First-principles data

When Fe2O9SnSr3 (space group #147) is calculated with PBEsol+DMFT, the largest paramagnetic-state d-shell local moment at long times is 3.800 μB and the max. instantaneous d moment is 3.955 μB.
When Co3CuN (space group Pm-3m) is calculated with PBEsol+DMFT, the largest paramagnetic-state d-shell local moment at long times is 0.869 μB and the max. instantaneous d moment is 1.603 μB.
When FeNi4Pt4 (space group #139) is calculated with PBEsol+DMFT, the largest paramagnetic-state d-shell local moment at long times is 2.784 μB and the max. instantaneous d moment is 2.958 μB.
When a (111)-oriented L12 Pd3V surface (film thickness 4.4 Å) is calculated with PBEsol+DMFT, the largest paramagnetic-state d-shell local moment at long times is 2.068 μB and the max. instantaneous d moment is 2.653 μB.
When Sc substituting for Nb in NbIr (space group P4/mmm) (1 in 16) is calculated with PBEsol+DMFT, the largest paramagnetic-state d-shell local moment at long times is 0.128 μB and the max. instantaneous d moment is 1.720 μB.
We ran PBEsol+DMFT on Ta2Ti2Zn (space group #69) and found that its largest paramagnetic-state d-shell local moment at long times is 0.291 μB, its max. instantaneous d moment is 1.687 μB and its mass enhancement factor is 1.191.
We ran PBEsol+DMFT on NbSbSi (space group #129) and found that its largest paramagnetic-state d-shell local moment at long times is 0.063 μB, its max. instantaneous d moment is 1.715 μB and its mass enhancement factor is 1.065.
When μ-phase Ni6Ta7 is calculated with PBEsol+DMFT, the largest paramagnetic-state d-shell local moment at long times is 0.081 μB, the max. instantaneous d moment is 1.068 μB and the mass enhancement factor is 1.148.
When a (110)-oriented CrMn2Si surface (space group #123) (film thickness 7.9 Å) is calculated with PBEsol+DMFT, the largest paramagnetic-state d-shell local moment at long times is 1.023 μB, the max. instantaneous d moment is 2.267 μB and the mass enhancement factor is 1.798.
We ran PBEsol+DMFT on a (11-20)-oriented CoP2W surface (space group #194) (film thickness 4.9 Å) and found that its largest paramagnetic-state d-shell local moment at long times is 0.251 μB, its max. instantaneous d moment is 1.380 μB and its mass enhancement factor is 1.266.
When CrISe (space group #59) is calculated with PBEsol+DMFT, the largest paramagnetic-state d-shell local moment at long times is 3.277 μB and the max. instantaneous d moment is 3.474 μB.
We ran PBEsol+DMFT on a neutral cobalt antisite on the scandium site in CoPSc (space group #157) (cell size N_atoms = 27) and found that its largest paramagnetic-state d-shell local moment at long times is 0.722 μB and its max. instantaneous d moment is 1.571 μB.